1. Ni5Sn3 (#65): DFT (r2SCAN) mean density of states in a window of roughly ±0.4 eV centred on EF 0.521 states/eV per atom
2. Ni3AuInBi (#156), neutral vacancy on the Ni sublattice (V(Ni)) (next to 2 Au, 3 Bi, 3 In and 6 Ni), 36-atom cell: DFT (PBEsol) mean density of states in a window of roughly ±0.4 eV centred on EF 0.585 states/eV per atom
3. Yb3Pt4 (#148): TPSS mean density of states in a window of roughly ±0.4 eV centred on EF 0.447 states/eV per atom
4. Sc2CoPt3Si4 (P-4m2), As substituting for Si (site 3 of 3), 1 in 16: hybrid DFT (HSE06) mean density of states in a window of roughly ±0.4 eV centred on EF 0.319 states/eV per atom